(101) surface of α-cristobalite SiO<sub>2</sub> with Si-CH<sub>3</sub> groups at a coverage of 4.9 nm⁻², N atom (in C2H6N; bonded to 2 C, and to C of the surface) of reacted Sn(NMe2)4 (split into C7H21N3Sn (with CH3 from the slab, with no bond to the surface) and C2H6N (on Si)), coverage = 0.61/nm2 by PBEsol ΔSCF on r2SCAN+rVV10 geometries (remark: its lab check passed, but had no case like this; other products may be lower) -> N 1s core-electron binding energy (CEBE) from the adsorbate-free substrate's vacuum level on a scale anchored to one measured line 404.94 eV
Ru (0001), bare, HfCl4 adsorbed on a full inhibitor layer of trimethylamine (bound by NMe3 → C3H8N* + ½ H2; 3.2 per nm²), less one molecule per cell,, slab cell with a surface area of 1.57 nm² by r2SCAN+rVV10 -> closest approach of the molecule's Cl to any surface Ru atom 2.47 Å, closest approach of the molecule's Hf to any surface Ru atom 2.65 Å, z-position of the precursor Hf relative to the top heavy atom of the undisturbed layer -0.7 Å, Bader charge of the adsorbate -0.49 e